Computed values

Task: estimate the hybrid DFT (HSE06) result for orthorhombic BaTa₂Se₄ (No. 57).
Answer: computed minimum direct band gap 1.02 eV and computed electronic band gap E_g with SOC included 0.79 eV

Task: estimate the r²SCAN+rVV10 result for HgScIO6 (P-31c).
Answer: computed minimum direct band gap 1.78 eV and computed electronic band gap E_g with SOC included 1.50 eV